Computed values

According to r2SCAN+D3(BJ), a neutral V_Ta center (site 1 of 4) in Ta15Ru in Pm-3m, No. 221 (32-atom cell, Ru-rich) (remark: doubtful) has a formation energy of 3.80 eV.
According to optPBE-vdW, a neutral V_Mo center in HfTiMoCu in P4mm, No. 99 (32-atom cell, from the pure elements) (remark: doubtful: it includes the strain energy of another functional's geometry) has a formation energy of 1.80 eV.
According to rev-vdW-DF2, a neutral V_Au center in Hf2ZrIrAu2Al3 in Amm2, No. 38 (36-atom cell, from the pure elements) (remark: doubtful: it includes the strain energy of another functional's geometry) has a formation energy of 3.22 eV.
At the r2SCAN level, a neutral V_Y center in matlockite-type YOCl (24-atom cell, from the pure elements) shows a formation energy of 14.11 eV.
At the MACE-MPA-0+D3(BJ) (machine-learned potential) level, a neutral H_i center in BaIrSbO6 in P312, No. 149 (27-atom cell, from the pure elements) shows a formation energy of -0.84 eV.
At the r2SCAN level, a neutral Se_Pt center in TiPtS2Se2 in Pm, No. 6 (24-atom cell, from the pure elements) (remark: doubtful: it includes the strain energy of another functional's geometry) shows a formation energy of 2.26 eV.
According to HSE06, a neutral N vacancy in Ti6CN in P-31c (48-atom cell, from the pure elements) (remark: doubtful: it includes the strain energy of another functional's geometry) has a formation energy of 4.35 eV.
According to HSE06, a neutral V_Zn center (site 2 of 2) in TiRh4Zn2Ga in P4/mmm, No. 123 (32-atom cell, from the pure elements) (remark: doubtful: it includes the strain energy of another functional's geometry) has a formation energy of 3.00 eV.
According to r2SCAN, a neutral O_i center in Ca2Ag3Ga4Al in P-4m2, No. 115 (30-atom cell, from the pure elements) has a formation energy of -3.23 eV.
According to PBEsol, a neutral V_In center (site 1 of 2) in In2AlBSb4 in P1, No. 1 (32-atom cell, from the pure elements) has a formation energy of 0.90 eV.
At the mBEEF level, a neutral In-on-Te antisite (site 2 of 4) in In4GaTe4Se in Imm2 (30-atom cell, from the pure elements) (remark: doubtful: it includes the strain energy of another functional's geometry) shows a formation energy of 0.38 eV.
At the HSE06 level, a neutral Pd_Bi center in Pd9ZnBi2 in P4/mmm, No. 123 (24-atom cell, from the pure elements) (remark: doubtful: it includes the strain energy of another functional's geometry) shows a formation energy of 1.88 eV.